Calculations on trigonal NiPd2Co7 (P3m1, #156) with PBEsol yield an E_f of 0.08 eV/atom. Calculations on cubic InNi3 (Pm-3m, #221) with LDA (remark: doubtful: the smearing may have much effect on the result) yield a highest spin moment of any atom of 0.000 μ_B.